1. La₂PbTiO₆ (space group P4/mmm, #123): PBEsol (remark: doubtful) electronic DOS in a window of about ±0.2 eV centered on the Fermi energy 0.503 states/eV per atom
2. marcasite-type FeSe2 (space group Pnnm), +3% uniaxial strain along [001]: MACE-MPA-0 (machine-learned potential) strain energy Es 6.004 meV per atom, uniaxial stress (+ tensile, − compressive) 4.107 GPa
3. TaNbB₂ (space group Cc, #9): PW91 (remark: doubtful: it includes the strain energy of another functional's geometry) E − E(Amm2 ordering) 0.577 meV per atom
4. SnTe, sheet, +0.75% uniaxial strain in its plane, at right angles to a shortest lattice vector: HSE06@PBE (remark: doubtful: the k-points may have missed a band edge, or a crossing of bands) ionisation energy 4.03 eV